PBEsol on r²SCAN+rVV10 geometries gives a free-standing (111) slab of polar orthorhombic (Pca21) Hf₀.₅Zr₀.₅O₂ with 6 cation layers (polar axis: c, ordering: alternate Hf and Zr planes, adsorbates per 45 Å²: 1 OH⁻ on positive face, 1 H⁺ on negative face) (remark: not checked against measurements; sensitive to the arrangement of H) a vacuum level (VL) offset of the +P face with respect to the −P face of 0.59 eV.
LDA on r²SCAN+rVV10 geometries gives a free-standing (001) slab of polar orthorhombic (Pca21) HfO₂ with 6 cation layers (polar direction [001], HCl taken up on top and bottom (2 each per 26 Å² cell), faces identified by the polarization of the freshly cut slab) (remark: not checked against measurements; the film left that phase as it relaxed, and what it became depends on the search; sensitive to the arrangement of H) a vacuum level (VL) offset of the +P face with respect to the −P face of -0.01 eV.
r²SCAN on r²SCAN+rVV10 geometries predicts that a free-standing (101) slab of polar orthorhombic (Pca21) ZrO₂ with 8 cation layers (polar axis along c, 1 H₂O adsorbed on each surface per 37 Å² cell) (remark: not checked against measurements; it may have no barrier to the lower form; sensitive to the arrangement of H; only metastable) has a vacuum level (VL) offset of the +P face with respect to the −P face of -2.02 eV.